DFT results

Within r²SCAN+SOC, a neutral Si-on-Au antisite defect in V4AuSiC2 [No. 187] (32-atom supercell, referenced to the pure elements) is found to have a defect formation energy of -0.1 eV. A neutral Al vacancy in Hf2Ni9Al [P4/mmm] (48-atom cell, from the pure elements) was studied in r²SCAN+rVV10, where its defect formation energy equals 3.8 eV. The neutral N self-interstitial in Hf6TiN7 [No. 148] (28-atom supercell, referenced to the pure elements) was studied in DFT-HSE06 (remark: doubtful: it includes the strain energy of another functional's geometry), where its defect formation energy equals 3.2 eV. Within DFT-r2SCAN, a neutral Mg-on-Ca antisite defect in CaMgCu [No. 57] (24-atom supercell, referenced to the pure elements) is found to have a defect formation energy of 0.5 eV. Within DFT-r2SCAN, a neutral Ag-on-Sc antisite defect (14-fold site) in Sc4Pd2AgGa [No. 166] (32-atom supercell, referenced to the pure elements) is found to have a defect formation energy of 0.8 eV. Within DFT-HSE06, a neutral vacancy on the Ag sublattice in Sc2AgAl2 [No. 127] (30-atom supercell, referenced to the pure elements) (remark: doubtful: it includes the strain energy of another functional's geometry) is found to have a defect formation energy of 1.8 eV. A neutral Rh-on-Sn antisite defect in CrRh2Sn [No. 139] (32-atom supercell, referenced to the pure elements) was studied in DFT-PBEsol, where its defect formation energy equals 1.5 eV. A neutral vacancy on the C sublattice (next to 3 Ta and 3 W) in Ta5W2VC8 [No. 8] (48-atom supercell, referenced to the pure elements) was studied in mBEEF (remark: doubtful: it includes the strain energy of another functional's geometry), where its defect formation energy equals -0.4 eV. Within DFT-r2SCAN, a neutral Ti-on-Si antisite defect in TiSiO4 [No. 113] (48-atom supercell, referenced to the pure elements) is found to have a defect formation energy of -1.4 eV. Within DFT-r2SCAN, a neutral vacancy on the Mo sublattice (site 3 of 4) in W2Mo7Pt3 [No. 6] (24-atom supercell, referenced to the pure elements) (remark: doubtful: it includes the strain energy of another functional's geometry) is found to have a defect formation energy of 2.2 eV. The neutral Te self-interstitial in SnTe2 [No. 164] (Te-rich environment, 27 atoms per supercell) was studied in rVV10 (remark: doubtful: it includes the strain energy of another functional's geometry), where its defect formation energy equals 2.9 eV. Within SevenNet-l3i5 (machine-learned potential), a neutral vacancy on the N sublattice (next to 3 Al and 1 Sc) in ScAlN2 [No. 160] (32-atom supercell, referenced to the pure elements) is found to have a defect formation energy of 4.9 eV. A neutral Zn-on-Cd antisite defect (site 2 of 3) in Cd3Zn5Se8 [No. 25] (32-atom supercell, referenced to the pure elements) was studied in PET-OMAD-S (machine-learned potential), where its defect formation energy equals -0.2 eV. A neutral Ga-on-As antisite (next to 4 Ga) in Ga4Al4N5As3 [Cm] (32-atom cell, from the pure elements) was studied in WC (remark: doubtful: it includes the strain energy of another functional's geometry), where its defect formation energy equals 0.7 eV. A neutral vacancy on the S sublattice (next to 2 Re and 1 V) in V2ReMoS8 [No. 25] (24-atom supercell, referenced to the pure elements) was studied in DFT-r2SCAN (remark: doubtful: it includes the strain energy of another functional's geometry), where its defect formation energy equals 2.9 eV. A neutral vacancy on the Si sublattice (site 4 of 5) in Sn3Ge4Si5 [No. 6] (24-atom supercell, referenced to the pure elements) was studied in DFT-PBEsol, where its defect formation energy equals 1.6 eV. Within r²SCAN+SOC, a neutral Sn-on-Mg antisite in Mg3RuRh2Sn3 [P-62m] (27-atom cell, from the pure elements) (remark: doubtful: it includes the strain energy of another functional's geometry) is found to have a defect formation energy of 0.4 eV. A neutral Cs-on-K antisite defect in CsKIn2I4 [No. 10] (32-atom supercell, referenced to the pure elements) was studied in SevenNet-l3i5 (machine-learned potential), where its defect formation energy equals -0.2 eV. Within DFT-HSE06, a neutral Ti-on-Zr antisite defect in ZrTiN2 [No. 141] (32-atom supercell, referenced to the pure elements) (remark: doubtful: it includes the strain energy of another functional's geometry) is found to have a defect formation energy of 0.2 eV. Within DFT-HSE06, a neutral vacancy on the S sublattice in LiLuS2 [No. 166] (28-atom supercell, referenced to the pure elements) (remark: doubtful: it includes the strain energy of another functional's geometry) is found to have a defect formation energy of 4.8 eV. Within DFT-HSE06, a neutral vacancy on the As sublattice in K2LiAs [No. 63] (32-atom supercell, referenced to the pure elements) (remark: doubtful: it includes the strain energy of another functional's geometry) is found to have a defect formation energy of 3.5 eV. Within DFT (LDA), a neutral vacancy on the Se sublattice (site 1 of 2) in Pb4SSe3 [No. 123] (32-atom supercell, referenced to the pure elements) (remark: doubtful: it includes the strain energy of another functional's geometry) is found to have a defect formation energy of 2.4 eV. A neutral S vacancy (site 2 of 3) in Cd7S5Se2 [I-4m2] (28-atom cell, from the pure elements) was studied in DFT (LDA) (remark: doubtful: it includes the strain energy of another functional's geometry), where its defect formation energy equals 3.1 eV. Within TM, a neutral vacancy on the vanadium sublattice in perovskite KVF3 (40-atom supercell, referenced to the pure elements) (remark: not the ground state; doubtful: it includes the strain energy of another functional's geometry) is found to have a defect formation energy of -0.5 eV.